Within harmonic transition-state theory on RPBE//rev-vdW-DF2, the reaction MoO(acac)2(OH)* → MoO(acac)2* + OH* on Mo(321) (acac: acetylacetonate) is found to have a log10 k$_{fwd}$ (s⁻¹) at 200 °C of 10.5, a log10 k$_{fwd}$ (s⁻¹) at 300 °C of 10.9, a log10 k$_{fwd}$ (s⁻¹) at 400 °C of 11.1 and a log₁₀(k_−1/s⁻¹), reverse step, per site with θ = 1 for each reacting adsorbate, T = 300 °C of 6.1.